| Crystal | Symmetry | System | Method | Remark | Result |
|---|---|---|---|---|---|
| HfO2(001) thin-film capacitor (polar Pca21 phase, NiO2-terminated LaNiO3(001) electrodes, short-circuited) | - | film of 8 cation planes, cubic perovskite LaNiO3 strained to match the film, sharp interfaces with a single domain, polarization referenced to cubic fluorite | PBEsol with a finer k-mesh on r2SCAN+rVV10 geometries | the same calculation in r2SCAN+rVV10 missed its lab check; the electrode is strained by up to 6.6%; an electrode reconstructed; sensitive to spin; a band edge is near the Fermi level in r2SCAN+rVV10, so carriers may spill into the film; includes any change in the interface's bonding | change in electron Schottky barrier height on polarization reversal (P away from minus toward the electrode) -0.02 eV |
| silicon (110) surface with one Si–H bond per top-layer atom | - | reaction Si-H* + Ti(NMe2)4 → Si-Ti(NMe2)3* + HNMe2 (ligand exchange on a hydrogen-ended surface), 1.25 nm² surface cell | HSE06-D3(BJ)//r2SCAN+rVV10 | its k-points omit Γ, so the gap may be too wide | calculated initial band gap Eg of the thin slab with its surface states 2.51 eV; energy of the slab's highest occupied state with respect to vacuum prior to reaction -5.54 eV; vacuum-referenced LUMO level of the slab prior to the reaction -3.03 eV; calculated HOMO–LUMO gap of the thin slab after reaction (including surface states, any gaseous by-product removed) 2.47 eV; vacuum-referenced highest occupied level of the reacted slab once any volatile product has desorbed -4.55 eV; vacuum-referenced LUMO level of the slab after the step and desorption of any gaseous product -2.09 eV |
| Ge(111), with one H on each top Ge atom, after replacing 7.2 H per nm² by F | - | reaction H(surface) + HF(g) → F(surface) + H2(g), 1.25 nm² cell | HSE06//r2SCAN+rVV10 | r2SCAN+rVV10 missed its lab check on metals | average ΔE of reaction over the coverage range from zero to the present coverage -0.08 eV; incremental reaction energy, averaged from 4.8 per nm² up to this coverage 0.05 eV |
| pyridine adsorbed on hydroxylated α-Al2O3(1-102), with 4.1 terminal OH and 4.1 bridging OH per nm² | - | molecular adsorption, coverage 0.82 nm⁻² | ωB97M-V//r2SCAN+rVV10 | not checked against measurements | E_slab+ads − E_slab − E_ads,free -1.70 eV |
| 1.3×10²¹ cm⁻³ V-doped SiC (polytype 4H, P63mc, Si-site dopant fraction 2.78%) | - | neutral impurity under periodic boundary conditions, cubic-like (k) site surrounded by 4 C, site-symmetry group m (Cs), cell held at the undoped r2SCAN lattice, without spin-orbit coupling | HSE06 on r2SCAN geometries | not checked against measurements; another form is close in energy, and other methods may prefer it | calculated mean energy of the third-lowest majority-spin impurity band in the gap above the valence band edge 3.11 eV; calculated bottom of the third-lowest majority-spin impurity band in the gap (above the valence band edge) 2.93 eV; calculated top of the third-lowest majority-spin impurity band in the gap (above the valence band edge) 3.52 eV; filling of the third-lowest majority-spin impurity band in the gap 0.0 %; share on V of the third-lowest majority-spin impurity band in the gap 62 %; share on V's neighbors of the third-lowest majority-spin impurity band in the gap 7 % |
| amorphous InGaZnO_x (In/Ga/Zn molar ratio 2/3/1) | - | Ga atom (with a share of the trapped electrons; neighbours O at 1.88, 1.88 and 1.91 Å; nearest metal In at 2.58 Å; 3.11 Å from the defect) at an O vacancy holding one H (charge -1; as H on metal; the missing O was bonded to 3 In; nearest metals In at 1.8 Å, In at 2.3 Å, In at 2.5 Å, Zn at 2.9 Å and Ga at 3.0 Å) | LAK on r2SCAN geometries | such values missed their lab check; a learned potential made the glass; metals trap two of the electrons, and in HSE06 such forms are almost never as stable as charge +1 | ⁷¹Ga quadrupolar coupling constant C_Q 9.5 MHz; quadrupolar asymmetry 0.84 |
| Si-C bond-breaking step in wet etching of low-k OSG (modeled by the Si(OSiH3)(OH)2-CH3 cluster) by HF plus H3O⁺ in water | - | reactants plus 3 explicit H2O, preformed etchant complex conc. 1 M, associative mechanism | LC-ωPBE-D3(BJ)/SMD//B3LYP-D4 | this method missed its lab check | activation free energy at 25 °C (largest rise from the reactants or any earlier minimum) 161.3 kJ/mol; log10 of the Eyring rate constant per bond (s⁻¹) at 25 °C and 1 M preassociated etchant -15.5 |
| beta-Si3N4 | P63/m | Bi on Si's site, charge -1, Bi relaxed off the site, like an interstitial beside a vacancy | r2SCAN + T-matrix | not checked against measurements; the defect's scattering is probably a little low; a charged defect's resonance can depend on the cell's size; this method makes the pure crystal's conductivity far too high | lowest phonon resonance frequency (sharp or broad resonance) in the scattering phase shifts 2.5 THz |